(107) O10 P2 Zn5 surface in I-42d; r2SCAN+rVV10 (remark: may be polar); surface energy: 1.1 J/m²
(101) Cs8 F14 H8 La4 Na4 O1 surface in Pmm2; r²SCAN; surface energy: 0.3 J/m²
(210) Ge2 Ho2 In1 surface in P4/mbm; r²SCAN; surface energy: 0.9 J/m²
(001) Nb1 O4 Tc1 surface in Pbcn; r²SCAN; surface energy: 1.4 J/m²
CaNbO3 in P-1, (011) surface; r²SCAN; surface energy: 0.8 J/m²
Pt2B in P63/mmc, (10-11) surface; r²SCAN; surface energy: 1.3 J/m²
(130) Ca1 O6 Sc4 surface in Cmcm; r²SCAN; surface energy: 1.1 J/m²
(111) Al7 Cu15 Ga8 Pb1 Te32 Zn1 surface in P-4; r²SCAN (remark: may be polar); surface energy: 0.4 J/m²
(10-11) Ho1 Os4 Sc1 surface in P6_3mc; r²SCAN; surface energy: 2.5 J/m²
terbium digermanate (Tb2Ge2O7) in P4_12_12, (201) face; r²SCAN (remark: perhaps lowered by a distortion); surface energy: 1.4 J/m²
LiCdZnTe3 in P-3m1, (10-12) surface; r2SCAN+rVV10; surface energy: 0.2 J/m²
(20-21) N4 Ta2 Zr3 surface in P6_3/mmc; r²SCAN; surface energy: 2.5 J/m²
YB3O6 in P21/c, (001) surface; r2SCAN+rVV10; surface energy: 0.7 J/m²
(001) Ca1 Hf2 S6 Sn1 surface in C2/m, same facet, different termination; r2SCAN+rVV10 (remark: may be polar); surface energy: 0.5 J/m²
(11-1) Ca3 N6 Si2 Sr2 surface in C2/c; r²SCAN; surface energy: 1.1 J/m²
(10-10) Cu3 Li1 surface in P6_3/mmc; r²SCAN; surface energy: 1.3 J/m²
(0001) Hf1 N3 Ta1 surface in R3c; r²SCAN (remark: may be polar); surface energy: 2.2 J/m²
(101) O8 S1 Sb2 Te1 surface in P-1; r²SCAN; surface energy: 0.5 J/m²
(110) Au1 Ba2 O3 surface in Immm; r2SCAN+rVV10 (remark: perhaps lowered by a distortion); surface energy: 0.7 J/m²
(20-21) Pt1 Sc3 surface in P6_3/mmc; r²SCAN; surface energy: 1.1 J/m²
(132) Ce2 Gd1 Rb8 S12 Ta1 surface in C2; r2SCAN+rVV10; surface energy: 0.4 J/m²
(112) Fe1 Mn2 Rh4 Sb1 surface in P4/mmm; r²SCAN; surface energy: 1.7 J/m²
Na23Sb7S31 in C2, (110) surface; r²SCAN; surface energy: 0.2 J/m²
Ti3GeO8 in P4122, (100) surface, another cut; r²SCAN; surface energy: 0.8 J/m²
(101) Cu1 In1 Pt2 Sn2 Zr3 surface in Imm2; r²SCAN; surface energy: 1.6 J/m²
(0001) Al2 O9 V4 surface in P-3c1; r²SCAN; surface energy: 1.7 J/m²
(011) Ba1 Ca2 O7 Ru2 surface in Cmc2_1; r2SCAN+rVV10; surface energy: 1.3 J/m²
(100) N3 Sc1 Ti5 surface in Pmn2_1; r²SCAN; surface energy: 2.5 J/m²
(11-21) O1 Sn1 Sr3 surface in P6_3/mmc; r²SCAN; surface energy: 0.8 J/m²
(0001) Ag1 Cd1 Mg1 Se4 Tl1 surface in P3m1; r²SCAN; surface energy: 0.1 J/m²
(111) Ge7 O16 Zr1 surface in P2; r²SCAN; surface energy: 0.9 J/m²
(210) La1 O4 Rb1 Si1 surface in Pnma; r²SCAN; surface energy: 0.7 J/m²